DFT results

Task: estimate the PET-MAD-S 1.6 (machine-learned potential) result for BeCu₂TiTe₄ in I-4 (remark: without LO-TO splitting).
Answer: highest Γ-point phonon frequency 387 cm⁻¹